Formula & System & Method & Remark & Result \\
\hline
(111)-oriented CoSi$_2$ with a bare surface ending in the atomic planes Si, Co, Si & surface Si atom (bonded to 3 Co and 2 Si, and to N of the adsorbate; 0.1 Å above the adsorbate-free surface's top heavy atom; one of 2 alike) beside intact adsorbed SiH2(NEt2)2, θ = 0.91 nm⁻² & r2SCAN ΔSCF on r2SCAN+rVV10 geometries & its lab check passed, but had no case like this; partly dissociated, with a bond stretched by over 18%; at best metastable, as a reacted form is lower & BE(Si 2p3/2) relative to the Fermi edge with single-line experimental calibration 99.47 eV; ΔBE(Si 2p3/2) vs. the substrate peak 0.09 eV; initial-state contribution to the Si 2p3/2 core-level shift relative to the substrate peak 0.06 eV; core-hole screening contribution to the Si 2p3/2 BE shift relative to the substrate signal 0.03 eV \\
bare β-Si3N4(10-10) & surface Si atom (bonded to 3 N; 0.1 Å below the surface's top heavy atom; one of 3 alike) & r2SCAN ΔSCF on r2SCAN+rVV10 geometries & its lab check passed, but had no case like this & Si 2p3/2 XPS binding energy on the vacuum scale with single-line experimental calibration 108.28 eV; ΔBE(Si 2p3/2) vs. the substrate peak 0.89 eV; initial-state contribution to the Si 2p3/2 core-level shift relative to the substrate peak 0.82 eV; core-hole screening contribution to the Si 2p3/2 BE shift relative to the substrate signal 0.07 eV \\